Calculated properties

tetragonal Cu2TlTe2 in I4/mmm, (1 0 0)-oriented surface, t_film = 7.8 Å / r2SCAN / E_surf 0.30 J m-2
Al2Cu in P-3m1, (10-10) surface, 7.4 Å film / PBEsol / E_surf 1.16 J m-2
corundum-type indium oxide, (0001)-oriented surface, t_film = 7.3 Å / SevenNet-l3i5+D3(BJ) (machine-learned potential) / E_surf 1.23 J m-2
orthorhombic Sr2HfO4 in Pbam, (0 1 0)-oriented surface, t_film = 10.3 Å / PET-OMAD-S (machine-learned potential) / E_surf 1.21 J m-2
rhombohedral Li4PCl in R-3m, (11-20)-oriented surface, t_film = 6.3 Å / PBEsol / E_surf 0.45 J m-2
hcp manganese, (0001)-oriented surface, t_film = 8.0 Å / LDA (remark: doubtful) / E_surf 3.36 J m-2
L10 NiPd, (1 1 0)-oriented surface, t_film = 9.6 Å / PET-OMat-S (machine-learned potential) / E_surf 1.77 J m-2
C40 tantalum disilicide in P6422, (0001)-oriented surface, t_film = 4.4 Å / PET-OMat-S (machine-learned potential) / E_surf 1.96 J m-2